Calculated properties

ZrOSe (No. 119); GGA-PBEsol; calculated bandgap energy: 0.00 eV
WRuO4 (Cmmm), -0.75% biaxial strain in the (100) plane; GGA-PBEsol; longest O bond length in the first coordination shell: 2.011 angstrom; out-of-plane strain ε$_{⊥}$ for the (100) orientation: 0.283 %
SiPb (No. 119); PBEsol+SOC; electronic density of states near the Fermi level (within about 0.2 eV): 0.486 states/eV per atom; ⟨v$_{F}$⟩: 11.29 10⁵ m/s
FeScO$_{3}$ (No. 161); GGA-PBEsol; enthalpy of formation: -2.40 eV per atom
tin dioxide (SnO$_{2}$) (No. 136), constrained to the TiO$_{2}$ lattice; GGA-PBEsol; calculated minimum direct band gap: 2.873 eV [lab value: unstrained SnO2 (tetragonal, P42/mnm): band gap 3.6 eV]
InHF$_{2}$ (No. 123); GGA-PBE; enthalpy of formation: -1.56 eV per atom
MoCrC (No. 156), constrained to the HfMoC lattice; MS2 (remark: doubtful); net magnetization: 0.52 Bohr magnetons per atom
Hf$_{2}$YLaO$_{7}$ (No. 74); r²SCAN (remark: doubtful: it includes the strain energy of another functional's geometry); enthalpy of formation: -3.94 eV per atom